DFT results

A zirconium-on-tantalum substitution (site 2 of 2) in MoTa3W4 (P4/mmm, tetragonal) (site fraction 1/12) was studied in r²SCAN, where its cell length a equals 3.211 angstrom, its cell length c equals 12.89 angstrom, its average distance from the dopant site to its 8 nearest neighbors equals 2.824 angstrom and its volume change per atom equals 0.585 %.